GaAl3As3Bi in Pmm2 by PET-MAD-S 1.6 (machine-learned potential) (remark: without LO-TO splitting) → highest optical phonon frequency at Γ 370 cm^-1